Simulation summary

1. intermetallic LaMgRh (Pnma, No. 62), geometry optimized at the r²SCAN level, axis convention b < a < c: r²SCAN+SOC v_F (Fermi-surface average) 3.43 ×10⁵ m/s
2. intermetallic La₂IrIn₈ (P4/mmm, No. 123), crystal structure from r2SCAN: r2SCAN v_F (Fermi-surface average) 7.51 ×10⁵ m/s